Calculations on O interstitial in amorphous In-Ga-Zn-O (In:Ga:Zn = 1:4:1) (at a site where it rests at charge 0 as a peroxide ion, with O bonded to Ga at 1.92 Å, Ga at 1.95 Å, and O bonded to Ga at 2.03 Å, Zn at 2.06 Å) with HSE06 (relaxed in HSE06) (remark: a learned potential made the glass; not checked against measurements, and a related check on crystals missed; one site in one model; includes a lasting rearrangement of the glass) yield an E_CBM - E(-/0) of 0.82 eV, an E_CBM - E(2-/-) of 1.64 eV, an E(2-/0) - E_VBM of 1.84 eV and an E(2-/-) - E_VBM of 1.43 eV.